Calculated properties

r2SCAN+rVV10 predicts that cubic ZnTe (110)/cubic AlP (110) has a work of separation of 0.512 J/m², a shortest distance across of 2.35 Å and an interface dipole of -0.0199 eV.

r2SCAN+rVV10 with HSE06 band edges predicts that Fm-3m ScS(100) on P-1 HfZrO4(001) [baddeleyite (001)] (remark: this method failed a lab check: a barrier's change between two metals on one substrate) has an electron barrier of 0.388 eV and a hole barrier of 4.98 eV.

DFT (r2SCAN) gives Ba3Ni on amorphous Al2O3 (remark: a learned potential made the glass; this method failed a lab check: effective work function on HfO₂) an effective work function of 3.27 eV.

HSE06 with r2SCAN's spin-orbit shift predicts that SrFI on MoO3 (remark: unreliable, as it has next to no gap) has a calculated lower sheet's gap of 3.04 eV and a calculated upper sheet's gap of 5.42 eV.

r2SCAN+rVV10 with HSE06 band edges predicts that Fm-3m Ag(111) on P-3m1 SrMg2As2(0001) (remark: this method failed a lab check: a barrier's change between two metals on one substrate) has an electron barrier of 0.977 eV and a hole barrier of 0.881 eV.

r2SCAN+rVV10 predicts that hexagonal BN (0001)/tetragonal Ba2SnO4 (001) has a work of separation of 0.408 J/m², a shortest distance across of 2.99 Å and an interface dipole of 0.00134 eV.

r2SCAN+rVV10 with HSE06 band edges gives the rhombohedral RbNdS2 (10-14)/cubic YNiSb (110) heterojunction (remark: 4f levels left out) a valence offset (film less substrate) of -2.15 eV and a conduction offset (film less substrate) of 0.522 eV.

r2SCAN+rVV10 predicts that tetragonal BiOCl (001)/rhombohedral CdCl2 (0001) has a work of separation of 0.182 J/m², a shortest distance across of 3.40 Å and an interface dipole of 0.0295 eV.

HSE06 with spin–orbit coupling predicts that SiGe (75% Ge)/Ge on Ge(110) has an electron barrier from the first layer into the second of 0.0309 eV, a hole barrier from the first layer into the second of -0.165 eV, a calculated first layer's gap of 0.850 eV and a calculated second layer's gap of 0.716 eV.

DFT (r2SCAN) predicts that Mg2CdO3 (P-3m1) has a bulk modulus of 158 GPa.

r2SCAN+rVV10 with HSE06 band edges gives the rhombohedral KNdTe2 (10-14)/tetragonal SnO2 (100) heterojunction, lattice match 2 (remark: 4f levels left out) a valence offset (film less substrate) of 3.13 eV and a conduction offset (film less substrate) of 1.86 eV.

r2SCAN+rVV10 with HSE06 band edges predicts that the hexagonal ScAl3C3 (0001)/cubic Si (111) heterojunction has a valence offset (film less substrate) of 0.622 eV and a conduction offset (film less substrate) of 0.236 eV.

r2SCAN+rVV10 predicts that Fddd TiSi2(010) on P-3m1 SrMg2As2(10-11) (remark: this method failed a lab check: work of separation) has a work of separation of 1.02 J/m².

r2SCAN+rVV10 with HSE06 band edges predicts that rhombohedral TeO3 (11-20) contacted by cubic Nb (110) (remark: this method failed a lab check: a barrier's change between two metals on one substrate) has an electron barrier of -0.291 eV and a hole barrier of 3.44 eV.

r2SCAN+rVV10 predicts that tetragonal Hf3Te2 (001)/tetragonal Cr5B3 (001) has a work of separation of 2.86 J/m², a shortest distance across of 2.64 Å and a contact potential of -0.221 eV.

r2SCAN+rVV10 gives tetragonal MgSiAs2 (100)/cubic Cu2O (111) a work of separation of 1.73 J/m², a shortest distance across of 1.66 Å and an interface dipole of 0.0429 eV.

r2SCAN+rVV10 gives cubic SrMnO3 (111)/orthorhombic PtF4 (010) a shortest distance across of 1.96 Å.

r2SCAN+rVV10 with HSE06 band edges gives Ca(OH)2 on WTe2 (remark: this method failed a lab check: barrier for holes) a hole barrier from the lower sheet into the upper of 1.47 eV.

r2SCAN+rVV10 gives hexagonal Mg (0001)/tetragonal MnIr (101) a work of separation of 2.79 J/m², a shortest distance across of 2.55 Å and a contact potential of -1.14 eV.

r2SCAN+rVV10 with HSE06 band edges gives the cubic SrS (100)/tetragonal Ag2BaGeS4 (001) heterojunction a valence offset (film less substrate) of -0.597 eV and a conduction offset (film less substrate) of 1.19 eV.

r2SCAN+rVV10 predicts that Pm-3m ScPd3(100) on C2/c Rb2PaF7(11-1) has a shortest distance across of 2.04 Å and an interface dipole of 0.618 eV.

r2SCAN+rVV10 predicts that cubic ZrRu (110)/cubic Gd2O3 (110) (remark: this method failed a lab check: work of separation) has a work of separation of 1.77 J/m².

r2SCAN+rVV10 with HSE06 band edges predicts that monoclinic BiVO4 (010) contacted by orthorhombic HfGe2 (010) (remark: this method failed a lab check: a barrier's change between two metals on one substrate) has an electron barrier of 0.258 eV and a hole barrier of 2.88 eV.

r2SCAN+rVV10 gives P21 HfZrO4(001) [ferroelectric hafnia (100)] on Cmcm MgTi2O5(110) a work of separation of 1.58 J/m², a shortest distance across of 1.89 Å and an interface dipole of 1.08 eV.